DFT results

PBEsol run on NaLiNb2O6 [R3] finished: volume = 11 Å³/atom
r2SCAN+SOC run on KAgPdBr4 [Pmmm] finished: volume = 30 Å³/atom
MACE-MPA-0 (machine-learned potential) run on Zr2GeSiO8 [P3m1] finished: volume = 25 Å³/atom
GFN1-xTB (tight binding) run on Ga2AlAs3 [P-4m2], P-4m2 ordered phase, 22% dissimilar pairs finished: volume = 23 Å³/atom